DFT results

Sr3BiN [P63/mmc], neutral N monovacancy
functional: r2SCAN meta-GGA
ΔM_tot per vacancy: 0.00 Bohr magnetons

MgZrO3 [P21/c], neutral O vacancy
functional: r2SCAN meta-GGA
ΔM_tot per vacancy: 0.00 Bohr magnetons

orthorhombic lanthanum indate [Pnma], neutral O monovacancy
functional: HSE06 hybrid DFT
ΔM_tot per vacancy: 0.00 Bohr magnetons

Pb2Ti3O8 [C2/m], neutral O monovacancy
functional: r2SCAN+rVV10
remark: unsure
ΔM_tot per vacancy: 0.00 Bohr magnetons

scandium(III) selenide (Sc2Se3) [Fddd], neutral Se monovacancy
functional: r2SCAN meta-GGA
ΔM_tot per vacancy: 0.00 Bohr magnetons

Cd5ZnO6 [C2/m], neutral Cd vacancy
functional: r2SCAN meta-GGA
ΔM_tot per vacancy: 0.00 Bohr magnetons

Y2IrGe2 [C2/m], neutral Y monovacancy
functional: r2SCAN meta-GGA
ΔM_tot per vacancy: 0.00 Bohr magnetons

CuHgInTe3 [Cm], neutral Cu monovacancy
functional: r2SCAN meta-GGA
ΔM_tot per vacancy: 0.00 Bohr magnetons

BaPt2SnBi [P21/m], neutral Sn monovacancy
functional: r2SCAN meta-GGA
ΔM_tot per vacancy: 0.00 Bohr magnetons

GeSi2O6 [C2], neutral Ge monovacancy
functional: r2SCAN meta-GGA
ΔM_tot per vacancy: 0.00 Bohr magnetons

YPtIn5 [P4/mmm], neutral Y monovacancy
functional: r2SCAN meta-GGA
ΔM_tot per vacancy: 0.00 Bohr magnetons

CaAgAsO4 [Cmcm], neutral O monovacancy
functional: r2SCANh
ΔM_tot per vacancy: 0.00 Bohr magnetons